DFT results

r2SCAN+rVV10 gives BaAu2GeSe4 (C2221) a static permittivity of 13.